Q: What does r2SCAN give for SrCa3V2O8 [Amm2]?
A: The formation energy per atom is -3.09 eV/atom.

Task: estimate the r2SCAN+rVV10 result for C7H10O5 [P1].
Answer: formation energy per atom -0.52 eV/atom

Task: estimate the MACE-MPA-0 (machine-learned potential) result for Rh2Al3 [P-3m1].
Answer: formation energy per atom -0.85 eV/atom

Q: What does PET-OMAD-S (machine-learned potential) give for Hf6MoSi [Pm-3]?
A: The formation energy per atom is -0.11 eV/atom.